Simulation summary

Calculations on silica in C2/m with DFT (PBEsol) yield an a of 12.92 Å, a lattice constant b of 2.683 Å, a lattice parameter c of 4.283 Å, a density of 4.035 g/cm^3, a mean nearest-neighbour distance of 1.776 Å and an interaxial angle β in the conventional cell of 92.33 degrees. When SiO2 (amorphous, fused quartz fiber) is measured, the density is 2.2 g/cm³. With DFT (PBEsol), we obtain for CuRh in P3m1 (under 2 GPa pressure) an a of 2.626 Å, a lattice parameter c of 8.405 Å, a density of 11.02 g/cm^3, a mean nearest-neighbour distance of 2.555 Å and a Rh-site bond length averaged over the 12 nearest neighbours of 2.627 Å. With r2SCAN meta-GGA, we obtain for Ag₇In in Fmmm an a of 5.884 Å, a lattice constant b of 8.255 Å, a lattice parameter c of 11.72 Å, a density of 10.15 g/cm^3 and a mean nearest-neighbour distance of 2.907 Å. Calculations on W2MoS4Te2 in Cm (+1% uniaxial strain along [010]) with r2SCAN+D3(BJ) yield an a of 16.97 Å, a lattice constant b of 3.321 Å, a lattice parameter c of 6.806 Å, a density of 7.624 g/cm^3, a mean nearest-neighbour distance of 2.471 Å and a shortest Te–X distance (X in the first shell) of 2.697 Å.